When the Nb_Co defect in CoSi in P213, No. 198 is calculated with RPBE (remark: not checked against measurements; it's magnetic in only some functionals), the formation energy above that of the most favorable Nb site, at the Co-rich extreme where the formation energy of a native defect falls to zero is 2.88 eV, the formation energy above that of the most favorable Nb site, at the Si-rich extreme where the formation energy of a native defect falls to zero is 0.00 eV and the relative formation energy of Nb (most stable site = 0) at chemical potentials midway between the two limits is 1.16 eV.
We ran r2SCAN on the Nb_Sc defect in Al3Sc in Pm-3m, No. 221 (remark: not checked against measurements) and found that its formation energy above that of the most favorable Nb site, at the Al-rich extreme where the formation energy of a native defect falls to zero is 0.00 eV, its formation energy above that of the most favorable Nb site, at the Sc-rich extreme where the formation energy of a native defect falls to zero is 0.54 eV and its relative formation energy of Nb (most stable site = 0) at chemical potentials midway between the two limits is 0.00 eV.
We ran RPBE on the Nb_Mo defect in MoSi2 in I4/mmm, No. 139 (remark: not checked against measurements) and found that its formation energy above that of the most favorable Nb site, at the Mo-rich extreme where the formation energy of a native defect falls to zero is 1.11 eV, its formation energy above that of the most favorable Nb site, at the Si-rich extreme where the formation energy of a native defect falls to zero is 0.00 eV and its relative formation energy of Nb (most stable site = 0) at chemical potentials midway between the two limits is 0.00 eV.